Simulation summary

| Crystal | Space group | Case | Method | Remark | Result |
|---|---|---|---|---|---|
| ordered Cs0.5K0.5Li2As0.5P0.5 | Pmm2, no. 25 | on the lattice of CsRbLi4AsP | DD-RSH-CAM | - | calculated minimum direct band gap 1.657 eV |
| KBaTa2O6 | Fm-3m | - | hybrid DFT (HSE06) | - | lowest optical-branch frequency at the BZ center (negative for an imaginary mode) 130.7 cm-1 |
| γ-TiCu | P4/nmm, no. 129 | -1.5% biaxial strain in the (110) plane | SevenNet-l3i5 (machine-learned potential) | - | lowest optical-branch frequency at the BZ center (negative for an imaginary mode) 147.2 cm-1 |
| InGaAl4P2Sb4 | Cm, no. 8 | - | DFT (r2SCAN) | - | volume per atom 27.0 Å3/atom |
| D03 Fe3Si | - | - | PBEsol+DMFT | - | largest screened d-shell local moment in the paramagnetic phase 2.353 μB; largest instantaneous d-shell magnetic moment 2.615 μB |
| Ti2Mo2Pt | I4/mmm | - | rSCAN | - | electronic density of states near the Fermi level (within about 0.2 eV) 0.530 states/eV per atom |
| Ag2CO3 | P2_1/m, no. 11 | +0.75% biaxial strain in the (010) plane | hybrid DFT (HSE06) | - | calculated minimum direct band gap 2.832 eV; strain energy per atom 0.280 meV/atom; mean in-plane stress (negative in compression) 0.453 GPa |
| NaICl2 | P63/mmc | - | DFT (r2SCAN) | without LO-TO splitting | highest phonon wavenumber at q = 0 (without LO–TO splitting) 288 cm-1 |